Compound  Symmetry  Functional  Result
C17H14O  P-1, no. 2  r²SCAN+rVV10  formation enthalpy -0.05 eV per atom
KAu2O4  I4_1/a, no. 88  DFT (r2SCAN)  magnetization 0.11 T; spin polarisation at the Fermi level -100 %
CaCrB3O7  Cmme, no. 67  r²SCAN+U  shortest B–O bond length 1.39 Å; shortest Cr–O bond length 1.93 Å; shortest Ca–O bond length 2.45 Å
Y2MgSnO6  R3, no. 146  DFT (r2SCAN)  avg. Bader vol. (Y) 12.8 Å³; avg. Bader vol. (Mg) 4.7 Å³; avg. Bader vol. (Sn) 9.9 Å³; avg. Bader vol. (O) 14.2 Å³